HISS predicts that an O vacancy with added NH near the interface of SiO2 on the polar faces of 4H-SiC (model 3) (0.8 Å into the amorphous SiO2 from interface 1, the Si face, (0001), of 4H-SiC against SiO2) (remark: one site in one model; not checked against measurements) has a NH-radical binding energy (bound if >0), q = 0 before and after binding of 5.32 eV, a binding energy (positive if bound) relative to a free NH radical (Fermi level at the VBM of 4H-SiC) of 5.25 eV, a binding energy (positive if bound) relative to a free NH radical (Fermi level at mid-gap of 4H-SiC) of 5.32 eV and a binding energy (positive if bound) relative to a free NH radical (Fermi level at the CBM of 4H-SiC) of 5.32 eV.